First-principles data

With r²SCAN+D3(BJ), we obtain for TaNb2VO10 (space group Pm) (+0.75% uniaxial strain along [100]) a first-shell Ta bond distance (max.) of 2.165 Å and an average transverse strain of -0.332 %.
With PBEsol, we obtain for MgCuO2 (space group Pmn21) a calculated band gap E_g of 0.00 eV.
With PET-OMAD-S (machine-learned potential), we obtain for In3GaAs3Sb (space group Pm) a bulk modulus K of 51 GPa.
With PBEsol, we obtain for PbCdSn2S4 (space group C2/m) (ε_biax = -1.5% in the (100) plane) an E(ε) − E(0) of 2.688 meV per atom and a mean in-plane normal stress in the tension-positive convention of -1.185 GPa.
Calculations on CsCaH3 (space group Pm-3m) (ε_biax = +2% in the (111) plane) with r²SCAN+D4 yield a conduction-band effective mass of 0.48 m₀.
With EAM (force field), we obtain for FeCoPtNi (space group Pmmm) (-1.5% uniaxial strain along [010]) an E(ε) − E(0) of 0.491 meV per atom and a uniaxial stress (+ tensile, − compressive) of -0.853 GPa.
With PET-OMat-S+D3(BJ) (machine-learned potential), we obtain for SnPtS4 (space group P2/m) a lowest zone-center optical phonon frequency (negative if imaginary) of 102.0 cm⁻¹.
Calculations on CrMnSb2 (space group P-3m1) with PBE yield a DOS near E_F (about ±0.2 eV) of 0.575 states/eV per atom, an average v_F of 4.449 10⁵ m/s, a spin polarisation of the electronic states near the Fermi level of 10.43 % and a maximum atom-resolved spin moment of 2.971 μ_B.